Within PBE0-D3(BJ)/SMD//B3LYP-D4, Ge–Si bond cleavage in GeH(SiH3)(OH)-SiH3 (a cluster model of SiGe) by NH2O⁻ in aqueous solution (microsolvated by 3 additional H2O, c(etchant) = 1 mol/L, direct path without an adduct) (remark: this method missed its lab check; ωB97M-V's barriers for Ge and SiGe are far above those from measured etch rates) is found to have a largest free energy barrier at 25 °C measured from the reactants or any preceding minimum of 90.7 kJ mol⁻¹ and a log10 k (Eyring, per bond, k in s⁻¹, 25 °C, 1 M etchant) of -3.1.

the aqueous cleavage of the Si-Si bond of SiF-Si under the dimer of a nine-atom cage cut from Si(100) and capped with H (a cluster model of silicon) by water (3 further explicit waters, in pure water, an alternative to the lowest path found, associative path) was studied in ωB97M-V/C-PCM//B3LYP-D4 (remark: this method missed its lab check; rough, as a constrained structure stands in for a saddle), where its largest free energy barrier at 25 °C measured from the reactants or any preceding minimum equals 112.3 kJ mol⁻¹.

Within LC-ωPBE-D3(BJ)/SMD//B3LYP-D4, bond-breaking attack by aqueous H2O2, whose O–O bond stays intact, on the Ti–O bond of the Ti-silicate model cluster Ti(OSiH3)2(OH)–OSiH3 (with 3 extra explicit water molecules and 1 M etchant, route where the new group first attaches to the metal) (remark: this method missed its lab check; the metal has fewer neighbors than in many solids, so may react far more easily than its film; the metal may hold too few waters; ωB97M-V's barriers on metals are below measured ones; forms with a further bridge, which can be much lower, were left out) is found to have a largest free energy barrier at 25 °C measured from the reactants or any preceding minimum of 46.7 kJ mol⁻¹ and a log10 k (Eyring, per bond, k in s⁻¹, 25 °C, 1 M etchant) of 4.6.

Within ωB97M-V/C-PCM//B3LYP-D4, cleavage of Si-C in Si(OH)3-CH2F(aq) under acid hydrolysis by H3O⁺, cluster model of an as-deposited or plasma-exposed low-k dielectric film (microsolvated by 3 extra waters, 1 mol/L etchant, associative route) (remark: this method missed its lab check; probably too high, as the hydronium must stay beside the bond) is found to have a largest free energy barrier at 25 °C measured from the reactants or any preceding minimum of 193.3 kJ mol⁻¹ and a log10 k (Eyring, per bond, k in s⁻¹, 25 °C, 1 M etchant) of -21.1.

the Si–C cleavage reaction of SiF3-CH2CH2SiH3 (a cluster modeling SiC or SiCO) with HF in water (microsolvated by 3 extra waters, 1 mol/L etchant, associative route) was studied in ωB97M-V/SMD//B3LYP-D4 (remark: this method missed its lab check), where its largest free energy barrier at 25 °C measured from the reactants or any preceding minimum equals 136.6 kJ mol⁻¹, its log10 k (Eyring, per bond, k in s⁻¹, 25 °C, 1 M etchant) equals -11.1 and its decimal logarithm of the second-order Eyring rate coefficient per bond in dm³ mol⁻¹ s⁻¹ at 25 °C and infinite dilution equals -11.1.

Within PBE0-D3(BJ)/SMD//B3LYP-D4, the Ge–F bond-breaking reaction of Ge(OH)3-F with HF in water (microsolvated by 3 extra waters, 1 mol/L etchant, associative route) (remark: this method missed its lab check) is found to have a largest free energy barrier at 25 °C measured from the reactants or any preceding minimum of 26.4 kJ mol⁻¹ and a log10 k (Eyring, per bond, k in s⁻¹, 25 °C, 1 M etchant) of 8.2.

the breaking of the germanium-germanium bond in Ge(GeH3)(OH)2-GeH3 (a molecular model of germanium) by the OH⁻ ion in water (no explicit water beyond the model, etchant concentration 1 mol·L⁻¹, associative mechanism) was studied in PBE0-D3(BJ)/SMD//B3LYP-D4 (remark: this method missed its lab check; with so few waters the barrier may be far off; ωB97M-V's barriers for Ge and SiGe are far above those from measured etch rates), where its largest free energy barrier at 25 °C measured from the reactants or any preceding minimum equals 52.0 kJ mol⁻¹ and its log10 k (Eyring, per bond, k in s⁻¹, 25 °C, 1 M etchant) equals 3.7.

Within ωB97M-V/SMD//B3LYP-D4, Si–N bond cleavage by F⁻ in the silicon nitride cluster model SiF3-NHSiH3 in aqueous solution (4 extra explicit H2O, [etchant] = 1 M, associative alternative to the lowest pathway found) (remark: this method missed its lab check; ωB97M-V's Si-N barriers are far below those from measured etch rates) is found to have a largest free energy barrier at 25 °C measured from the reactants or any preceding minimum of 48.0 kJ mol⁻¹.

the oxidative attack of aqueous H2O2, together with HF, on the Si–Ge bond of the SiGe model cluster SiH3-GeH3 (3 further explicit H2O molecules, [etchant] 1 M, preassociated, alternative path, one-step oxidation pathway) was studied in r2SCAN-D4/SMD//B3LYP-D4 (remark: this method missed its lab check; ωB97M-V's barriers for Ge and SiGe are far above those from measured etch rates), where its largest free energy barrier at 25 °C measured from the reactants or any preceding minimum equals 87.0 kJ mol⁻¹.

Within PBE0-D3(BJ)/SMD//B3LYP-D4, the cleavage of the Si–O bond in the Ga silicate model cluster Si(OH)3-OGa(OH)2(H2O) by aqueous H3PO4 (microsolvated by 3 extra waters, 1 mol/L etchant, associative route) (remark: this method missed its lab check; the metal has fewer neighbors than in many solids, so may react far more easily than its film; the metal may hold too few waters; forms with a further bridge, which can be much lower, were left out) is found to have a largest free energy barrier at 25 °C measured from the reactants or any preceding minimum of 69.5 kJ mol⁻¹ and a log10 k (Eyring, per bond, k in s⁻¹, 25 °C, 1 M etchant) of 0.6.

Within LC-ωPBE-D3(BJ)/SMD//B3LYP-D4, Hf-O bond breaking in the cluster Hf(OH)3-OAl(OH)2(H2O), modelling doped or mixed HfO2, by H2O2 in aqueous solution, the O-O bond of H2O2 kept intact (alternative path (not the lowest found) with the incoming ligand adding to the metal first, 3 extra explicit waters, 1 M etchant) (remark: this method missed its lab check; the metal has fewer neighbors than in many solids, so may react far more easily than its film; the metal may hold too few waters; ωB97M-V's barriers on metals are below measured ones; forms with a further bridge, which can be much lower, were left out) is found to have a largest free energy barrier at 25 °C measured from the reactants or any preceding minimum of 55.6 kJ mol⁻¹.

the aqueous cleavage of the Ge-Si bond of Ge(SiH3)2(OH)-SiH3 (a cluster model of SiGe) by F⁻ with NH4⁺ (3 further explicit waters, etchant at 1 mol/L, its parts already together, direct path with no adduct) was studied in PBE0-D3(BJ)/SMD//B3LYP-D4 (remark: this method missed its lab check; rough, as its top isn't a saddle; ωB97M-V's barriers for Ge and SiGe are far above those from measured etch rates), where its largest free energy barrier at 25 °C measured from the reactants or any preceding minimum equals 148.6 kJ mol⁻¹ and its log10 of the pseudo-first-order Eyring rate constant per bond in s⁻¹ at 25 °C and 1 mol/L preassociated etchant equals -13.2.

Within ωB97M-V/C-PCM//B3LYP-D4, the aqueous cleavage of the Si-Si bond of Si(OH)3-SiF3 (a cluster model of silicon) by OH⁻ (3 further explicit waters, etchant at 1 mol/L, an alternative to the lowest path found, associative path) (remark: this method missed its lab check) is found to have a largest free energy barrier at 25 °C measured from the reactants or any preceding minimum of 78.9 kJ mol⁻¹.

Within r2SCAN-D4/SMD//B3LYP-D4, the aqueous cleavage of the Si-Si bond of SiH-Si at a corner of a ten-atom cage cut from silicon and capped with H, as on a (111) face (a cluster model of silicon) by acid hydrolysis with H3O⁺ (microsolvated by 3 additional H2O, c(etchant) = 1 mol/L, direct path without an adduct) (remark: this method missed its lab check; probably too high, as the hydronium must stay beside the bond) is found to have a largest free energy barrier at 25 °C measured from the reactants or any preceding minimum of 190.9 kJ mol⁻¹ and a log10 k (Eyring, per bond, k in s⁻¹, 25 °C, 1 M etchant) of -20.6.

Ge-O bond breaking by H2O in the water-solvated Ge(OH)3-OGe(OH)3 cluster model of GeO2 (cluster-continuum, 1 added explicit waters, pure H2O, addition–elimination via an adduct) was studied in r2SCAN-D4/SMD//B3LYP-D4 (remark: this method missed its lab check), where its largest free energy barrier at 25 °C measured from the reactants or any preceding minimum equals 54.6 kJ mol⁻¹ and its log10 k (Eyring, per bond, k in s⁻¹, 25 °C, pure water) equals 3.2.

Si-O bond breaking by H2O in the water-solvated SiF3-OSi(OH)3 cluster model of SiO2 (extra explicit H2O: 6, medium: pure water, mechanism: associative) was studied in PBE0-D3(BJ)/SMD//B3LYP-D4 (remark: this method missed its lab check), where its largest free energy barrier at 25 °C measured from the reactants or any preceding minimum equals 32.3 kJ mol⁻¹ and its log10 k (Eyring, per bond, k in s⁻¹, 25 °C, pure water) equals 7.1.